{"compound": "gas-phase dissociative ionization e⁻ + allyl → CH2=C=CH2 + H⁺ + 2 e⁻", "system": "parent molecule: allyl radical", "method": "CCSD(T)//ωB97X-D3(BJ)", "remark": "not checked against measurements", "Eth (thermochemical, 0 K) [eV]": 16.00}
{"compound": "SiBr2(ads) on TiSi(210) (Si-term., b < c < a)", "method": "RPBE//rev-vdW-DF2", "remark": "the same calculation in rev-vdW-DF2 missed its lab check on binding energies", "harmonic ΔG_ads at 200 °C, 10 Pa [eV]": -0.31, "harmonic ΔG_ads at 300 °C, 10 Pa [eV]": -0.05, "harmonic ΔG_ads at 400 °C, 10 Pa [eV]": 0.21}
{"compound": "technetium–ruthenium neutral-atom pair in isolation", "system": "lowest electronic state found", "method": "scalar-relativistic r2SCAN", "energy of the next electron configuration found above the lowest at 0.35 Å separation [eV]": 0.69, "energy of the next electron configuration found above the lowest at 0.4 Å separation [eV]": 0.34, "energy of the next electron configuration found above the lowest at 0.45 Å separation [eV]": 0.26, "energy of the next electron configuration found above the lowest at 0.5 Å separation [eV]": 0.41, "energy of the next electron configuration found above the lowest at 0.6 Å separation [eV]": 0.12, "energy of the next electron configuration found above the lowest at 0.7 Å separation [eV]": 0.10}
{"compound": "Ru(chd) adsorbed on Ru(10-15)", "system": "chd: 1,3-cyclohexadiene", "method": "RPBE//rev-vdW-DF2", "remark": "the same calculation in rev-vdW-DF2 missed its lab check", "formation energy w.r.t. Ru(s) + CH4(g) + H2(g) [eV]": 6.06}
{"compound": "the reaction CH3C* → CH2C* + H* on Ir(111)", "method": "optB88-vdW//rev-vdW-DF2", "remark": "not checked against measurements", "reaction energy for separately adsorbed reactants and products [eV]": 0.26}
{"compound": "interstitial H in amorphous Ga-Zn oxide (Ga:Zn = 1:1)", "system": "Fermi level at the conduction band minimum, against ½H2", "method": "DD-PBE0", "remark": "a learned potential made the glass; not checked against measurements", "standard deviation of the formation energy over sites, charge state +1 [eV]": 0.22, "standard deviation σ of the site-resolved formation energies at charge -1 (hydridic H only at charge -1) [eV]": 0.35}
{"compound": "COOH adsorbed on Co/Si-terminated CoSi(100)", "method": "rev-vdW-DF2", "net Bader charge of the adsorbate [e]": -0.69, "Δφ on adsorption at 1.17 nm² per adsorbate [eV]": 0.05, "highest-frequency harmonic mode of the adsorbate [cm⁻¹]": 3611}
{"compound": "bixbyite In2O3", "space_group": "Ia-3", "system": "Sr on In's site, on the 8a site with 6 O neighbours at a mean 2.18 Å", "method": "DD-RSH-CAM", "remark": "this charge state isn't settled", "nearest-neighbour Sr–O distance, charge state +3 [Å]": 2.30, "distance of the Sr atom from the lattice site, charge +3 [Å]": 0.69, "nearest-neighbour Sr–O distance, charge state +2 [Å]": 2.29, "distance of the Sr atom from the lattice site, charge +2 [Å]": 0.79, "nearest-neighbour Sr–O distance, charge state +1 [Å]": 2.39, "distance of the Sr atom from the lattice site, charge +1 [Å]": 0.00}
{"compound": "amorphous In-Ga-Zn-O (In:Ga:Zn = 1:3:6)", "system": "O atom (bonded to 1 In, 1 Ga and 1 Zn; 2.53 Å from the defect) at interstitial H (charge -1; as H on metal; nearest metals Ga at 1.6 Å, In at 2.4 Å, Zn at 2.9 Å, Ga at 2.9 Å and Ga at 3.0 Å)", "method": "r²SCAN", "remark": "such values missed their lab check; a learned potential made the glass; usually not the lowest form at this charge; the sign means little, as η is near 1", "¹⁷O quadrupole coupling constant (C_Q) [MHz]": 3.35, "ηQ": 0.90}
{"compound": "amorphous InGaZnO4 of low density (5.24 g/cm³)", "system": "O atom (neighbours Ga at 1.83 Å (which has 4 O), Ga at 1.86 Å (3 O), In at 2.22 Å (6 O); 3.11 Å from the defect) at an O vacancy (charge +1; the missing O was bonded to 2 In and 1 Ga; nearest metals In at 2.4 Å, In at 2.5 Å, Ga at 3.1 Å, Ga at 3.1 Å and In at 3.5 Å)", "method": "r²SCAN", "remark": "not checked against measurements; a learned potential made the glass; this form is never the stable one in HSE06", "A_iso(¹⁷O) [MHz]": -55.4, "smallest-magnitude principal value of the ¹⁷O hyperfine tensor [MHz]": -43.6, "intermediate-magnitude ¹⁷O A-tensor principal component [MHz]": -44.1, "principal ¹⁷O hyperfine coupling constant of largest magnitude [MHz]": -78.4}
{"compound": "dimerized Ge(100) (2×1) fully covered by OH/H pairs, one per dimer, with the OH groups in line along one side of the row", "system": "surface O atom (bonded to Ge, and to Si of the adsorbate; level with the adsorbate-free surface's top heavy atom) beside the adsorbed product of the step O-H* + SiMe3(NMe2) → O-SiMe3* + HNMe2, coverage 0.78 per nm²", "method": "PBEsol ΔSCF on r2SCAN+rVV10 geometries", "remark": "its lab check passed, but had no case like this; the product may have lower forms", "O 1s binding energy (referenced to the vacuum level of the adsorbate-free surface, calibrated to one measured line) [eV]": 535.33}
{"compound": "gaseous SiH(CF3)", "system": "name: hydrido(trifluoromethyl)silicon", "method": "ωB97X-D3(BJ)", "ZPE [eV]": 0.560, "ω_min (harmonic) [cm⁻¹]": 36, "highest vibrational frequency in the harmonic approximation [cm⁻¹]": 2124}
{"compound": "amorphous SiO2 with 4.1 OH/nm²", "system": "band of the O-H stretch of hydrogen-bonded OH bonded to Si (the lower in wavenumber of 2 such; one mode per cell) at the reacting site before the step O-H* + SiMe2(NMe2)2 → O-SiMe(NMe2)2* + CH4, 1.5 nm² cell", "method": "GGA-PBEsol", "remark": "not checked against measurements; one small patch, and a learned potential made the glass", "integrated IR absorption intensity per cell, polarised along the surface normal [km/mol]": 0.1}
{"compound": "fluorine–titanium neutral-atom pair in isolation", "system": "lowest electronic state found, head-on collision, by centre-of-mass energy", "method": "scalar-relativistic PBE0", "remark": "not checked against measurements", "turning-point distance for a collision energy of 1000 eV [Å]": 0.3796, "turning-point distance for a collision energy of 3000 eV [Å]": 0.2337}
{"compound": "bare Cu(111)", "system": "tetrakis(dimethylamido)hafnium adsorbed on a full inhibitor layer of trichloro(propyl)silane (bound by Si(nPr)Cl3 → SiC3H7Cl2* + Cl*; 2.0 per nm²), less one molecule per cell,, 1.48 nm² cell, gas at 10 Pa", "method": "transition-state theory on optB88-vdW//r2SCAN+rVV10", "remark": "not checked against measurements; with estimated vibrations", "log10 of the equilibrium fractional coverage of the molecular (non-dissociated) precursor state at 250 °C, ignoring its reactions": -1.3}
{"compound": "B20 CoSi(001) / about 10 Å of melt-quenched TiN / B20 CoSi(001) junction", "system": "the lowest in energy of 3 small samples, listed from the bottom up, close-packed rows parallel", "method": "r²SCAN", "remark": "this method missed its lab check; a learned potential made the glass; the film is partly ordered", "lowest unrelaxed work of separation among the cuts [J m-2]": 3.35, "W_sep (relaxed) at the weakest rigid cut [J m-2]": 2.30, "rigid work of separation (between the lower CoSi and the TiN) [J/m²]": 3.40, "rigid work of separation (between the TiN and the upper CoSi) [J/m²]": 3.35}
{"compound": "amorphous In-Ga-Zn-O (In:Ga:Zn = 3:1:1)", "system": "O atom (bonded to 2 In and 1 Ga; 2.87 Å from the defect) at an O vacancy (charge 0; the missing O was bonded to 1 In and 2 Ga; nearest metals Ga at 1.6 Å, In at 1.7 Å, Ga at 2.4 Å, Zn at 2.6 Å and In at 3.4 Å)", "method": "HSE06 on r2SCAN geometries", "remark": "such values missed their lab check; a learned potential made the glass", "¹⁷O quadrupole coupling constant (C_Q) [MHz]": 4.72}
{"compound": "MoCl3 + NH2 dissociation channel of the isolated MoCl3(NH2) molecule", "method": "B2GP-PLYP-D3(BJ)//ωB97X-D3(BJ)", "remark": "not checked against measurements", "0 K bond dissociation energy [eV]": 3.15}
{"compound": "polar orthorhombic (Pca21) Hf0.5Zr0.5O2", "system": "(111) film at +2% biaxial strain, one quasi-random Hf16Zr16O64 cell, lowest unconstrained path found for polarization reversal in 32 formula units", "method": "HSE06 on r2SCAN+rVV10 geometries", "remark": "not checked against measurements; the saddle is unconfirmed", "transition-state energy for polarization switching, relative to the initial polar state [meV per formula unit]": 11.5}
{"compound": "LaIr5", "space_group": "P6/mmm, No. 191", "system": "r2SCAN structure", "method": "LAK", "ballistic conductance per unit area across the (0001) plane [×10¹⁵ S/m²]": 1.11, "ballistic conductance per unit area across the (10-10) plane [×10¹⁵ S/m²]": 0.803, "ballistic conductance per unit area across the (11-20) plane [×10¹⁵ S/m²]": 0.825, "ballistic conductance per unit area across the (10-11) plane [×10¹⁵ S/m²]": 1.05}
{"compound": "loss of one O atom from adsorbed MoO2Br2 to the surface, forming MoOBr2* and O*, on Si-terminated MoSi2(112) in the tetragonal phase", "method": "rev-vdW-DF2", "r(Mo···O) of the scissile bond in the transition structure [Å]": 2.54, "rigid-slab imaginary frequency at the first-order saddle point, given as a positive number [cm⁻¹]": 179, "q_ads(TS), net Bader charge [e]": -2.99, "zero-point energy correction to the forward activation energy [eV]": -0.03}
{"compound": "Y,Nb-codoped polar orthorhombic ZrO2 (Pca2₁) with 6.25% Y and 6.25% Nb on the cation sites", "system": "clamped to the polar phase's (001) plane at -2% biaxial strain, in its own lowest orientation, one quasi-random Zr28Y2Nb2O64 cell", "method": "r²SCAN", "remark": "not checked against measurements", "shortest axis of the pseudocubic unit cell [Å]": 4.979, "intermediate pseudocubic lattice constant [Å]": 5.187, "largest pseudocubic lattice parameter [Å]": 5.311}
{"compound": "amorphous MoO3 with 4.1 OH per nm² (a model of molybdenum's native oxide)", "system": "HfCl4 adsorbed on a full inhibitor layer of acetic acid (bound by AcOH + OH* → C2H3O2* + H2O; 4.1 per nm²), 1.46 nm² cell", "method": "HSE06-D3(BJ)//r2SCAN+rVV10", "remark": "not checked against measurements; a structure isn't fully relaxed; includes a rearrangement of the surface; one patch of a glass that a learned potential made; the reference layer relaxed to a lower form", "adsorption energy of the intact molecule, negative when bound [eV]": -1.05}
{"compound": "an O vacancy near the interface of HfO2/SiO2 on Si0.75Ge0.25(001) strained to Si", "system": "0.7 Å into the amorphous SiO2 from interface 1, the upper (001) face of Si0.75Ge0.25 against SiO2, total charge 0, reaction: Si-Si + H2 → Si-H + H-Si", "method": "HISS + transition-state theory with a kT/h prefactor", "remark": "one path at one site in one model; not checked against measurements", "log10(k_reverse [s⁻¹]) at 125 °C, incl. ZPE": -19.2, "log10(k_reverse [s⁻¹]) at 400 °C, incl. ZPE": -5.8}